Simulation summary

| compound | case | method | remark | C_Q (e²qQ/h) of ¹⁷O [MHz] |
|---|---|---|---|---|
| amorphous InGaZnO4 (cooled at 270 K/ps) | O atom (bonded to 1 In, 1 Ga and 1 Zn; 3.44 Å from the defect) at an O vacancy (charge +2; the missing O was bonded to 1 In, 2 Ga and 1 Zn; nearest metals Ga at 2.1 Å, In at 2.2 Å, Ga at 2.3 Å, Zn at 2.4 Å and Ga at 3.6 Å) | HSE06 on r2SCAN geometries | such values missed their lab check; a learned potential made the glass | 5.19 |